Q: What does r2SCAN+rVV10 give for V2MoSe6 (P-6m2) (+2% uniaxial strain along [11-20], other dimensions held)?
A: The nearest-neighbor distance averaged over all atoms is 2.505 Å, the shortest center-to-vertex distance in the Se coordination polyhedron is 2.492 Å and the longest center-to-vertex distance in the Se coordination polyhedron is 2.547 Å.

Q: What does r2SCAN meta-GGA give for PbTaNbV2O11 (R3m, #160) ((0001) in-plane biaxial strain of +2%, no out-of-plane cell relaxation)?
A: The nearest-neighbor distance averaged over all atoms is 1.811 Å, the shortest center-to-vertex distance in the Ta coordination polyhedron is 1.961 Å and the longest center-to-vertex distance in the Ta coordination polyhedron is 2.006 Å.

Q: What does r2SCAN meta-GGA give for Ta6Zr6PdPt3 (R3) (on the lattice of Ta6Nb6PdPt3)?
A: The nearest-neighbor distance averaged over all atoms is 2.655 Å and the average Zr-site bond length (14 nearest neighbors) is 3.008 Å.

Task: estimate the r2SCAN meta-GGA result for WCu3 (Fm-3m, #225) ((001) in-plane biaxial strain of -3.6%, no out-of-plane cell relaxation).
Answer: nearest-neighbor distance averaged over all atoms 2.478 Å, shortest center-to-vertex distance in the Cu coordination polyhedron 2.478 Å and longest center-to-vertex distance in the Cu coordination polyhedron 2.478 Å

Task: estimate the r2SCAN meta-GGA result for HfV3Al2C2 (P3m1, #156) (fixed HfV3In2C2 cell).
Answer: nearest-neighbor distance averaged over all atoms 2.296 Å and average Al-site bond length (12 nearest neighbors) 3.011 Å

Q: What does r2SCAN meta-GGA give for Ga2Al2NAs3 (P-4m2, #115) (fixed In2Al2NAs3 cell)?
A: The nearest-neighbor distance averaged over all atoms is 2.400 Å and the average Ga-site bond length (2 nearest neighbors) is 2.228 Å.

Task: estimate the r2SCAN meta-GGA result for ordered Mg0.125Hg0.875Te (I-42m, #121) (fixed MgCd7Te8 cell).
Answer: nearest-neighbor distance averaged over all atoms 2.823 Å and average Hg-site bond length (4 nearest neighbors) 2.840 Å

Q: What does HSE06 hybrid DFT give for Mg2YSbO6 (R3, #146) ([0001], [1-100] shear strain component = +3.6%)?
A: The nearest-neighbor distance averaged over all atoms is 2.016 Å, the shortest center-to-vertex distance in the Mg coordination polyhedron is 2.010 Å and the longest center-to-vertex distance in the Mg coordination polyhedron is 2.273 Å.

Task: estimate the HSE06 hybrid DFT result for Li2MgSiS4 (I-4, #82) ((001) in-plane biaxial strain of +2%, no out-of-plane cell relaxation).
Answer: nearest-neighbor distance averaged over all atoms 2.271 Å, shortest center-to-vertex distance in the Si coordination polyhedron 2.137 Å and longest center-to-vertex distance in the Si coordination polyhedron 2.137 Å

Q: What does r2SCAN meta-GGA give for Ga3AsBi2 (P4/mmm, #123) (fixed Ga3PBi2 cell)?
A: The nearest-neighbor distance averaged over all atoms is 2.998 Å and the average As-site bond length (8 nearest neighbors) is 2.811 Å.

Task: estimate the r2SCAN meta-GGA result for La3In2Ga (P-3m1, #164) ((11-20) in-plane biaxial strain of +1.6%, no out-of-plane cell relaxation).
Answer: nearest-neighbor distance averaged over all atoms 3.360 Å, shortest center-to-vertex distance in the In coordination polyhedron 3.369 Å and longest center-to-vertex distance in the In coordination polyhedron 3.999 Å

Q: What does r2SCAN meta-GGA give for Ti6AlGaN2 (Amm2) (on the lattice of Zr6AlGaN2)?
A: The nearest-neighbor distance averaged over all atoms is 2.345 Å and the average Ti-site bond length (2 nearest neighbors) is 2.201 Å.

Task: estimate the r2SCAN meta-GGA result for Hf4MnRh3 (P4/mmm, #123) (ε = +2.4% along [110], all other strain components zero).
Answer: nearest-neighbor distance averaged over all atoms 2.767 Å, shortest center-to-vertex distance in the Hf coordination polyhedron 2.752 Å and longest center-to-vertex distance in the Hf coordination polyhedron 3.294 Å

Task: estimate the r2SCAN meta-GGA result for diamond cubic Sn ([001], [110] shear strain component = +3%).
Answer: nearest-neighbor distance averaged over all atoms 2.831 Å, shortest center-to-vertex distance in the Sn coordination polyhedron 2.831 Å and longest center-to-vertex distance in the Sn coordination polyhedron 2.859 Å

Task: estimate the r2SCAN+D3(BJ) result for TaNb2MoS8 (P-6m2, #187) (ε = +4.5% along [1-100], all other strain components zero).
Answer: nearest-neighbor distance averaged over all atoms 2.462 Å, shortest center-to-vertex distance in the Mo coordination polyhedron 2.437 Å and longest center-to-vertex distance in the Mo coordination polyhedron 2.477 Å

Task: estimate the DFT (PBEsol) result for Ti4Mn3Ru (Pmmm, #47) ((001) in-plane biaxial strain of -2.4%, no out-of-plane cell relaxation).
Answer: nearest-neighbor distance averaged over all atoms 2.510 Å, shortest center-to-vertex distance in the Ru coordination polyhedron 2.518 Å and longest center-to-vertex distance in the Ru coordination polyhedron 2.598 Å

Task: estimate the HSE06 hybrid DFT result for CaSc2SiO6 (Cc, #9) (fixed CaAl2SiO6 cell).
Answer: nearest-neighbor distance averaged over all atoms 1.821 Å and mean first-shell distance at the Sc site 1.991 Å

Task: estimate the r2SCAN+rVV10 result for As2Ge3S3Te3 (R3m, #160) (fixed Sc2Ge3S3Te3 cell).
Answer: nearest-neighbor distance averaged over all atoms 2.651 Å and mean first-shell distance at the As site 2.777 Å

Task: estimate the r2SCAN meta-GGA result for Pt2MnGa (Fm-3m) (on the lattice of Ni2MnGa).
Answer: nearest-neighbor distance averaged over all atoms 2.499 Å and average Pt-site bond length (8 nearest neighbors) 2.499 Å

Q: What does HSE06 hybrid DFT give for Rb2SrSn2S4 (C2/m, #12) ((001) in-plane biaxial strain of +2%, no out-of-plane cell relaxation)?
A: The nearest-neighbor distance averaged over all atoms is 2.772 Å, the shortest center-to-vertex distance in the S coordination polyhedron is 2.499 Å and the longest center-to-vertex distance in the S coordination polyhedron is 3.334 Å.

Q: What does HSE06 hybrid DFT give for RbTaP2O8 (C2/m) (+1.5% uniaxial strain along [001], other dimensions held)?
A: The nearest-neighbor distance averaged over all atoms is 1.685 Å, the shortest center-to-vertex distance in the Ta coordination polyhedron is 1.935 Å and the longest center-to-vertex distance in the Ta coordination polyhedron is 1.965 Å.

Q: What does r2SCAN+D3(BJ) give for CuC2N3 (Cmcm) (+3.6% shear strain between [001] and [100])?
A: The nearest-neighbor distance averaged over all atoms is 1.293 Å, the shortest center-to-vertex distance in the Cu coordination polyhedron is 1.797 Å and the longest center-to-vertex distance in the Cu coordination polyhedron is 1.797 Å.

Q: What does DFT (PBEsol) give for MoAu4 (C2/m, #12) ((010) in-plane biaxial strain of +2%, no out-of-plane cell relaxation)?
A: The nearest-neighbor distance averaged over all atoms is 2.846 Å, the shortest center-to-vertex distance in the Mo coordination polyhedron is 2.888 Å and the longest center-to-vertex distance in the Mo coordination polyhedron is 2.894 Å.

Task: estimate the r2SCAN meta-GGA result for Ir7Ge3Si (P-6m2, #187) (fixed Pt7Ge3Si cell).
Answer: nearest-neighbor distance averaged over all atoms 2.510 Å and mean first-shell distance at the Ir site 2.853 Å

Q: What does r2SCAN meta-GGA give for In3ScO6 (R-3, #148) ([11-20], [0001] shear strain component = +5.4%)?
A: The nearest-neighbor distance averaged over all atoms is 2.109 Å, the shortest center-to-vertex distance in the In coordination polyhedron is 2.118 Å and the longest center-to-vertex distance in the In coordination polyhedron is 2.297 Å.

Task: estimate the HSE06+D3 result for C2N2S (Cmce) (on the lattice of C2N2Se).
Answer: nearest-neighbor distance averaged over all atoms 1.262 Å and average S-site bond length (2 nearest neighbors) 1.689 Å

Q: What does HSE06 hybrid DFT give for Ba2PbTeO6 (C2/m) (remark: doubtful: two programs disagree under PBEsol)?
A: The nearest-neighbor distance averaged over all atoms is 2.138 Å and the average Te-site bond length (6 nearest neighbors) is 1.933 Å.

Q: What does r2SCAN+D3(BJ) give for ordered PtS1.25Te0.75 (Pm, #6) ([100], [010] shear strain component = +3%)?
A: The nearest-neighbor distance averaged over all atoms is 2.461 Å, the shortest center-to-vertex distance in the Te coordination polyhedron is 2.614 Å and the longest center-to-vertex distance in the Te coordination polyhedron is 2.647 Å.

Task: estimate the DFT (PBEsol) result for Mn3Sn (P63/mmc, #194) ([0001], [1-100] shear strain component = +2.4%).
Answer: nearest-neighbor distance averaged over all atoms 2.492 Å, shortest center-to-vertex distance in the Mn coordination polyhedron 2.427 Å and longest center-to-vertex distance in the Mn coordination polyhedron 2.940 Å

Task: estimate the r2SCAN meta-GGA result for Fe5Ga (P4/mmm, #123) (fixed Fe5Si cell).
Answer: nearest-neighbor distance averaged over all atoms 2.459 Å and average Ga-site bond length (8 nearest neighbors) 2.488 Å

Task: estimate the DFT (PBEsol) result for Pd2CrTe4 (C2/m, #12) (magnetic ordering: 90° spiral).
Answer: nearest-neighbor distance averaged over all atoms 2.677 Å

Task: estimate the r2SCAN meta-GGA result for ordered Co2Si0.5Ge0.5 (Pmn21, #31) (fixed Ru4SiGe cell).
Answer: nearest-neighbor distance averaged over all atoms 2.417 Å and average Co-site bond length (13 nearest neighbors) 2.730 Å